First-principles data

[optB88-vdW//r²SCAN+rVV10] non-crystalline SiO2 with 4.1 surface OH groups per square nanometer, reaction O-[C3H9Si]* + AlMe3 → O-AlMe2* + [C3H9Si]Me (AlMe3 = trimethylaluminium) at a full inhibitor layer of (dimethylamino)trimethylsilane (bound by SiMe3(NMe2) + H* → SiC3H9* + C2H7N; 2.8 per nm²), 1.45 nm² surface unit cell (remark: not checked against measurements; one patch of a glass that a learned potential made; the slab has a lower form): transition-state energy relative to the separated reactants = 1.03 eV, reaction barrier from the adsorbed state = 1.70 eV, reaction energy from the separated reactants to the adsorbed products = -0.99 eV, overall energy change of reaction from isolated reactants to isolated products = -0.53 eV
[r²SCAN+rVV10] non-crystalline Al2O3 with 7.2 surface OH groups per square nanometer, reaction Mo(MeCp)(CO)2(NO) → Mo(MeCp)(CO)(NO)* + CO (Mo(MeCp)(CO)2(NO) = dicarbonyl(methylcyclopentadienyl)(nitrosyl)molybdenum) at a full inhibitor layer of aniline (bound by aniline + OH* → C6H6N* + H2O; 4.5 per nm²), 1.11 nm² surface unit cell (remark: not checked against measurements; a structure isn't fully relaxed; a surface atom is drawn up, over an unknown barrier; from a constrained structure, not a true saddle; one patch of a glass that a learned potential made; the slab has a lower form): transition-state energy relative to the separated reactants = 5.62 eV, reaction barrier from the adsorbed state = 6.21 eV, ETS(inhibited) − ETS(uninhibited), each at its best site = 5.51 eV
[rev-vdW-DF2//r²SCAN+rVV10] amorphous Si3N4 with surface densities of 4.3 NH2 and 4.3 NH per nm², reaction [C2H3O2]* + Hf(NMe2)4 → NMe2* + [C2H3O2]Hf(NMe2)3 (Hf(NMe2)4 = tetrakis(dimethylamido)hafnium) at a full inhibitor layer of acetic acid (bound by AcOH + NH2* → C2H3O2* + NH3; 4.3 per nm²), less one molecule per cell,, 1.16 nm² surface unit cell (remark: not checked against measurements; from a constrained structure, not a true saddle; its edge-sharing tetrahedra may be unusually reactive; one patch of a glass that a learned potential made; the slab has a lower form): transition-state energy relative to the separated reactants = 0.52 eV, reaction barrier from the adsorbed state = 1.46 eV
[optB88-vdW//r²SCAN+rVV10] clean Ru(0001) surface, reaction HfCl4 → HfCl3* + Cl* at a full inhibitor layer of butylamine (bound by BuNH2 → C4H10N* + ½ H2; 2.5 per nm²), 1.57 nm² surface unit cell (remark: not checked against measurements; the inhibitors move aside, over an unknown barrier): transition-state energy relative to the separated reactants = -1.52 eV, ETS(inhibited) − ETS(uninhibited), each at its best site = 0.72 eV, reaction energy from the separated reactants to the adsorbed products = -1.78 eV
[optB88-vdW//r²SCAN+rVV10] clean TiN(100) surface, reaction MoO2Cl2 → MoO2Cl* + Cl* at a full inhibitor layer of benzotriazole (bound by benzotriazole → C6H4N3* + ½ H2; 5.0 per nm²), 1.78 nm² surface unit cell (remark: not checked against measurements; its electronic state is in doubt): transition-state energy relative to the separated reactants = 2.39 eV, reaction barrier from the adsorbed state = 2.95 eV, ETS(inhibited) − ETS(uninhibited), each at its best site = 5.87 eV
[optB88-vdW//r²SCAN+rVV10] clean W(110) surface, reaction HfI4 → HfI3* + I* at a full inhibitor layer of trimethoxy(propyl)silane (bound by Si(nPr)(OMe)3 → SiC5H13O2* + CH2O* + ½ H2; 2.0 per nm²), less one molecule per cell,, 1.48 nm² surface unit cell (remark: not checked against measurements; its electronic state is in doubt; the reference layer relaxed to a lower form): transition-state energy relative to the separated reactants = -3.71 eV, reaction barrier from the adsorbed state = 0.25 eV, ETS(inhibited) − ETS(uninhibited), each at its best site = 0.76 eV, reaction energy from the separated reactants to the adsorbed products = -3.69 eV